amorphous SiO2 with a methylated surface, used as a model of SiOCH, having 2.8 Si-CH3 and 1.4 OH per square nanometer, bis(hexafluoroacetylacetonato)copper adsorbed on a full inhibitor layer of (dimethylamino)trimethylsilane (bound by SiMe3(NMe2) + H* → SiC3H9* + C2H7N; 0.7 per nm²), A = 1.45 nm² per cell / transition-state theory on r2SCAN+rVV10 (remark: not checked against measurements; crowded by its periodic images; one patch of a glass that a learned potential made; the slab may have a lower form; with estimated vibrations) / Arrhenius activation energy of molecular desorption (250 °C) 0.91 eV / log10 of the prefactor of molecular desorption in s⁻¹ (250 °C) 18.5 / log10 of the rate constant of molecular desorption in s⁻¹ (150 °C) 7.6 / log10 of the rate constant of molecular desorption in s⁻¹ (250 °C) 9.7 / log10 of the rate constant of molecular desorption in s⁻¹ (350 °C) 11.1
amorphous HfO2 with 6.7 OH per nm², HfCl4 adsorbed on a full inhibitor layer of 1,2-ethanedithiol (bound by ethanedithiol + OH* → C2H5S2* + H2O; 3.3 per nm²), less one molecule per cell,, 1.19 nm² cell / transition-state theory on r2SCAN+rVV10 (remark: not checked against measurements; one patch of a glass that a learned potential made; with estimated vibrations) / Arrhenius activation energy of molecular desorption (250 °C) 1.30 eV / log10 of the prefactor of molecular desorption in s⁻¹ (250 °C) 17.7 / log10 of the rate constant of molecular desorption in s⁻¹ (150 °C) 2.1 / log10 of the rate constant of molecular desorption in s⁻¹ (250 °C) 5.1 / log10 of the rate constant of molecular desorption in s⁻¹ (350 °C) 7.1
bare TiN(100), H2O adsorbed on a full inhibitor layer of trimethoxy(propyl)silane (bound by Si(nPr)(OMe)3 → SiC5H13O2* + CH3O*; 1.7 per nm²), 1.78 nm² cell / transition-state theory on optB88-vdW//r2SCAN+rVV10 (remark: r2SCAN+rVV10 missed its lab check on layers' densities and losses) / Arrhenius activation energy of molecular desorption (250 °C) 0.47 eV / log10 of the rate constant of molecular desorption in s⁻¹ (150 °C) 11.2 / log10 of the rate constant of molecular desorption in s⁻¹ (250 °C) 12.3 / log10 of the rate constant of molecular desorption in s⁻¹ (350 °C) 13.0
product state of O-H* + Ru(C6H6)(chd) → O-Ru(C6H6)(chd·H)* on a-Al2O3 at 7.2 OH nm⁻², H2 adsorbed, A = 1.11 nm² per cell / transition-state theory on ωB97M-V//r2SCAN+rVV10 (remark: not checked against measurements; one patch of a glass that a learned potential made; the slab has a lower form) / Arrhenius activation energy of molecular desorption (250 °C) 0.04 eV / log10 of the rate constant of molecular desorption in s⁻¹ (150 °C) 12.6 / log10 of the rate constant of molecular desorption in s⁻¹ (250 °C) 12.7 / log10 of the rate constant of molecular desorption in s⁻¹ (350 °C) 12.8 / log10 of the rate constant of molecular desorption in s⁻¹ (450 °C) 12.8
non-crystalline Si3N4 with 4.3 surface NH2 and 4.3 surface NH per square nanometer, tricarbonyl(trimethylenemethane)ruthenium adsorbed on a full inhibitor layer of phenol (bound by phenol → C6H5O* + H*; 1.7 per nm²), less one molecule per cell,, A = 1.16 nm² per cell / transition-state theory on ωB97M-V//r2SCAN+rVV10 (remark: not checked against measurements; one patch of a glass that a learned potential made; the slab has a lower form; with estimated vibrations) / Arrhenius activation energy of molecular desorption (250 °C) 0.70 eV / log10 of the rate constant of molecular desorption in s⁻¹ (150 °C) 9.1 / log10 of the rate constant of molecular desorption in s⁻¹ (250 °C) 10.8 / log10 of the rate constant of molecular desorption in s⁻¹ (350 °C) 11.8
clean (0001) surface of ruthenium, TiBr4 adsorbed on a full inhibitor layer of aniline (bound by aniline → C6H6N* + ½ H2; 1.9 per nm²), A = 1.57 nm² per cell / transition-state theory on r2SCAN+rVV10 (remark: not checked against measurements; with estimated vibrations) / Arrhenius activation energy of molecular desorption (400 °C) 1.50 eV / log10 of the prefactor of molecular desorption in s⁻¹ (400 °C) 17.5 / log10 of the rate constant of molecular desorption in s⁻¹ (250 °C) 3.0 / log10 of the rate constant of molecular desorption in s⁻¹ (400 °C) 6.3 / log10 of the rate constant of molecular desorption in s⁻¹ (550 °C) 8.3
amorphous MoO3 with 4.1 × 10¹⁴ OH/cm² (model of Mo native oxide), bis(ethylcyclopentadienyl)ruthenium adsorbed on a full inhibitor layer of butanethiol (bound by BuSH + OH* → C4H9S* + H2O; 4.1 per nm²), A = 1.46 nm² per cell / transition-state theory on optB88-vdW//r2SCAN+rVV10 (remark: not checked against measurements; one patch of a glass that a learned potential made; with estimated vibrations) / Arrhenius activation energy of molecular desorption (250 °C) 1.10 eV / log10 of the rate constant of molecular desorption in s⁻¹ (150 °C) 5.2 / log10 of the rate constant of molecular desorption in s⁻¹ (250 °C) 7.7 / log10 of the rate constant of molecular desorption in s⁻¹ (350 °C) 9.4
clean (110) surface of tungsten, HfCl4 adsorbed on a full inhibitor layer of acetone (bound by acetone → C3H5O* + ½ H2; 4.7 per nm²), less one molecule per cell,, A = 1.48 nm² per cell / transition-state theory on optB88-vdW//r2SCAN+rVV10 (remark: not checked against measurements; with estimated vibrations) / Arrhenius activation energy of molecular desorption (250 °C) 0.66 eV / log10 of the rate constant of molecular desorption in s⁻¹ (150 °C) 8.5 / log10 of the rate constant of molecular desorption in s⁻¹ (250 °C) 10.1 / log10 of the rate constant of molecular desorption in s⁻¹ (350 °C) 11.1
clean (111) surface of copper, H2O adsorbed on a full inhibitor layer of butanoic acid (bound by nPrCOOH → C4H7O2* + ½ H2; 6.1 per nm²), A = 1.48 nm² per cell / transition-state theory on rev-vdW-DF2//r2SCAN+rVV10 (remark: r2SCAN+rVV10 missed its lab check on layers' densities and losses; includes a rearrangement of the surface; may be too slow, as its settled product isn't used) / Arrhenius activation energy of molecular desorption (250 °C) 0.53 eV / log10 of the rate constant of molecular desorption in s⁻¹ (150 °C) 10.7 / log10 of the rate constant of molecular desorption in s⁻¹ (250 °C) 11.9 / log10 of the rate constant of molecular desorption in s⁻¹ (350 °C) 12.8
hydroxylated monoclinic ZrO2(-111), with 4.5 bridging OH per nm², carrying the product of Ru(chd)(CO)3 → Ru(chd)(CO)2* + CO, H2 adsorbed, A = 1.33 nm² per cell / transition-state theory on r2SCAN+rVV10 (remark: not checked against measurements) / Arrhenius activation energy of molecular desorption (250 °C) 0.02 eV / log10 of the prefactor of molecular desorption in s⁻¹ (250 °C) 13.2 / log10 of the rate constant of molecular desorption in s⁻¹ (150 °C) 12.9 / log10 of the rate constant of molecular desorption in s⁻¹ (250 °C) 13.0 / log10 of the rate constant of molecular desorption in s⁻¹ (350 °C) 13.0 / log10 of the rate constant of molecular desorption in s⁻¹ (450 °C) 13.0
clean (110) surface of molybdenum, MoCl5 adsorbed on a full inhibitor layer of hexanethiol (bound by HexSH → C6H13S* + ½ H2; 5.9 per nm²), A = 1.54 nm² per cell / transition-state theory on r2SCAN+rVV10 (remark: not checked against measurements; each molecule is taken to wait as the bound ion; the adsorbed precursor is ionized, so this holds only at about one per cell; with estimated vibrations) / Arrhenius activation energy of molecular desorption (400 °C) 1.32 eV / log10 of the prefactor of molecular desorption in s⁻¹ (400 °C) 16.8 / log10 of the rate constant of molecular desorption in s⁻¹ (250 °C) 4.1 / log10 of the rate constant of molecular desorption in s⁻¹ (400 °C) 7.0 / log10 of the rate constant of molecular desorption in s⁻¹ (550 °C) 8.8
hydroxylated rutile SnO2(110), with 4.7 terminal OH and 4.7 bridging OH per nm², MoF6 adsorbed, 1.29 nm² cell / transition-state theory on rev-vdW-DF2//r2SCAN+rVV10 (remark: not checked against measurements; includes a surface proton's move; sensitive to the slab's thickness) / Arrhenius activation energy of molecular desorption (250 °C) 0.79 eV / log10 of the rate constant of molecular desorption in s⁻¹ (150 °C) 8.0 / log10 of the rate constant of molecular desorption in s⁻¹ (250 °C) 9.8 / log10 of the rate constant of molecular desorption in s⁻¹ (350 °C) 11.1 / log10 of the rate constant of molecular desorption in s⁻¹ (450 °C) 11.9